First-principles data

## WS$_2$ (Pa$\bar{3}$), at 1 GPa
LAK results
remark: doubtful: it includes the strain energy of another functional's geometry
enthalpy relative to the trigonal prismatic 2H phase: 739.2 meV/atom